DFT results

lanthanum iron aluminum oxide La₂FeAlO₆ in P4/mmm, tetragonal
functional: WC
remark: doubtful
highest spin magnetic moment among all atomic sites: 2.228 μ_B

LiNi2InF8 in I422
functional: PBE+U
highest spin magnetic moment among all atomic sites: 1.878 μ_B

lithium molybdenum nickel oxide Li₂MoNi₃O₈ in P6₃mc, hexagonal
functional: PBE+U
highest spin magnetic moment among all atomic sites: 1.510 μ_B

KNaFeF5 in C2/m
functional: r²SCAN
highest spin magnetic moment among all atomic sites: 4.260 μ_B

VP₃O₉ in Cc, monoclinic
functional: r²SCAN
highest spin magnetic moment among all atomic sites: 1.850 μ_B

double perovskite Ba₂CaIrO₆, +2.4% uniaxial strain along [001]
functional: GGA-PBEsol
remark: not the ground state
highest spin magnetic moment among all atomic sites: 1.100 μ_B
energy difference ΔE with respect to the unstrained lattice: 4.847 meV per atom
uniaxial tensile stress (negative in compression): 4.387 GPa

chromium aluminum silicide Cr₄Al₁₃Si₄ in F4̄3m, cubic
functional: GGA-PBE
highest spin magnetic moment among all atomic sites: 0.350 μ_B

Fe₂Se₃O₉ in P6₃/m, hexagonal, +3% uniaxial strain along [0001]
functional: mBJ
remark: not the ground state
highest spin magnetic moment among all atomic sites: 4.158 μ_B

ilmenite-type MnNiO3 in R-3, +1.5% uniaxial strain along [1-100]
functional: GGA-PBE
remark: not the ground state
highest spin magnetic moment among all atomic sites: 2.911 μ_B
energy difference ΔE with respect to the unstrained lattice: 1.489 meV per atom
uniaxial tensile stress (negative in compression): 3.468 GPa
measured: unstrained MnNiO3 (R-3): ordered moment 2.2 μB (for Mn, neutron diffraction)

lithium iron telluride Li₂FeTe₂ in P4̄m2, tetragonal, +1% biaxial strain in the (001) plane
functional: HSEsol
remark: not the ground state
highest spin magnetic moment among all atomic sites: 3.593 μ_B

cobalt nickel oxide CoNiO₂ in R3̄m, rhombohedral
functional: PBE+U
highest spin magnetic moment among all atomic sites: 2.734 μ_B

Ba3ZrOsO7 in I4mm
functional: HSE
highest spin magnetic moment among all atomic sites: 1.016 μ_B

BaFe2F8 in I422
functional: r²SCAN
highest spin magnetic moment among all atomic sites: 4.260 μ_B

cadmium manganese oxide CdMnO₂ in R3̄m, rhombohedral, +2.25% biaxial strain in the (0001) plane
functional: LAK
remark: not the ground state
highest spin magnetic moment among all atomic sites: 4.523 μ_B

bismuth vanadium bromide BiVBr₆, free-standing 2D crystal
functional: GGA-PBEsol
highest spin magnetic moment among all atomic sites: 1.875 μ_B

ZnCdCu2F8 in Cccm
functional: PBE+U
highest spin magnetic moment among all atomic sites: 0.778 μ_B

chromium iron oxide Cr₃FeO₆ in R3, rhombohedral, -3% biaxial strain in the (0001) plane
functional: GGA-PBEsol
highest spin magnetic moment among all atomic sites: 3.933 μ_B

potassium manganese oxide K₂MnO₃ in Cmcm, orthorhombic
functional: r²SCAN
highest spin magnetic moment among all atomic sites: 2.720 μ_B

sodium nickel chloride Na₂NiCl₄ in I4₁/amd, tetragonal, +3% biaxial strain in the (001) plane
functional: GGA-PBEsol
highest spin magnetic moment among all atomic sites: 1.434 μ_B
energy difference ΔE with respect to the unstrained lattice: 5.140 meV per atom
mean in-plane stress σ_∥ (positive = tensile): 1.149 GPa

Tl₂Ni₂O₃F₂ in C2/m, monoclinic
functional: PBE+U
highest spin magnetic moment among all atomic sites: 1.760 μ_B

AgFeC₂O₆ in R3̄, rhombohedral, -2% uniaxial strain along [0001]
functional: revPBE
remark: not the ground state
highest spin magnetic moment among all atomic sites: 4.046 μ_B

Na3Cr3VO8 in C2/m
functional: PBE+U
highest spin magnetic moment among all atomic sites: 2.930 μ_B

K3CdFe2F9 in P4/mmm
functional: r²SCAN
highest spin magnetic moment among all atomic sites: 3.700 μ_B

intermetallic Nb₂MoCo₉ in P6₃mc, hexagonal
functional: GGA-PBE
highest spin magnetic moment among all atomic sites: 1.560 μ_B